Computed values

| Formula | Space group | Theory | Remark | Highest zone-center phonon [cm⁻¹] |
|---|---|---|---|---|
| GaAlS2Se | No. 8 | HSE06 | without LO-TO splitting | 500 |